1. nickeline (NiAs) (P63/mmc): DFT-PBEsol ΔEf -0.3 eV/atom [observed: formation enthalpy -72 kJ/mol (hexagonal, 298 K)]
2. ordered GeS0.5Se0.5 (P21/m), 2D form, 1 layer: rev-vdW-DF2 ΔEf -0.2 eV/atom
3. SrMgInAg (I4/mmm): DFT-PBEsol ΔEf -0.2 eV/atom
4. ordered W0.5Mo0.5SeTe (Pm): DFT-PBEsol (remark: doubtful: it includes the strain energy of another functional's geometry) ΔEf -0.4 eV/atom
5. FeNiTlS2 (I-4m2): DFT-PBEsol (remark: not the ground state) ΔEf -0.4 eV/atom
6. In3P2As (Imm2): PET-OMAD-S (machine-learned potential) ΔEf -0.2 eV/atom
7. MoRu2IrO8 (Pm): MS2 (remark: doubtful: it includes the strain energy of another functional's geometry) ΔEf -1.3 eV/atom
8. In2Ga3As2N3 (C2): DFT-PBEsol ΔEf -0.2 eV/atom
9. ordered Zn0.5Cd0.5Bi2O6 (Pm): DFT-PBE ΔEf -0.8 eV/atom
10. PtSeS (P21/c): DFT (LDA) (remark: doubtful: it includes the strain energy of another functional's geometry) ΔEf -0.3 eV/atom
11. Tl2SrPbI6 (C2/m): revPBE (remark: doubtful: it includes the strain energy of another functional's geometry) ΔEf -1.0 eV/atom
12. Cd3MgZn2Te6 (P31m): DFT (LDA) (remark: doubtful: it includes the strain energy of another functional's geometry) ΔEf -0.4 eV/atom
13. RuNiAl2 (P4/mmm): vdW-DF-cx (remark: doubtful: it includes the strain energy of another functional's geometry) ΔEf -0.7 eV/atom
14. ordered In0.5Ga0.5P0.5Sb0.5 (Pm): PBEsol+D3(BJ) (remark: doubtful: it includes the strain energy of another functional's geometry) ΔEf -0.1 eV/atom
15. SnCrTe3, 2D form: DFT-PBEsol ΔEf -0.1 eV/atom
16. CsYHgS3 (Cmcm): vdW-DF-cx ΔEf -1.6 eV/atom
17. NbIrSi (Pnma): MACE-MPA-0 (machine-learned potential) ΔEf -0.9 eV/atom
18. ordered Al0.6Ga0.4P0.6As0.4 (Cm): DFT-r2SCAN (remark: doubtful: it includes the strain energy of another functional's geometry) ΔEf -0.6 eV/atom
19. Ni3Al4 (R-3m): DFT-PBEsol ΔEf -0.2 eV/atom
20. Au5Ag (C2/m): DFT (LDA) (remark: doubtful: it includes the strain energy of another functional's geometry) ΔEf 0.0 eV/atom
21. SnPtS2Se2 (Imm2): DFT-PBEsol (remark: doubtful: it includes the strain energy of another functional's geometry) ΔEf -0.4 eV/atom
22. ordered Cd0.5Hg0.5SbS2Cl (Pmn21): DFT-PBEsol (remark: doubtful: it includes the strain energy of another functional's geometry) ΔEf -0.5 eV/atom
23. ordered In0.5Ga0.5P0.5As0.5 (Cm): PET-OMAD-S+D3(BJ) (machine-learned potential) ΔEf -0.2 eV/atom
24. rock-salt LuBi (Fm-3m): DFT (LDA) (remark: doubtful: it includes the strain energy of another functional's geometry) ΔEf -0.8 eV/atom